Calculated properties

Formula & Space group & Method & Remark & Enthalpy of mixing ΔH$_{mix}$ from the Cmmm end members TiMo$_{5}$ and TaMo$_{5}$ [meV per atom] \\
\hline
TaTiMo$_{10}$ & #12 & DFT (LDA) & doubtful: it includes the strain energy of another functional's geometry & -1.618 \\